Task: estimate the rev-vdW-DF2 result for a single Sb-for-Si substitution in the terminating Ni/Si plane of NiSi(010) (axes b < a < c).
Answer: z(Sb) − z(top atoms of clean surface) 0.57 Å, Δr(Sb) relative to the lattice site 0.62 Å, shortest Sb–Ni distance 2.55 Å, shortest Sb–Si distance 3.06 Å, net Bader charge of Sb 0.18 e and maximum relaxation distance of any host atom 0.06 Å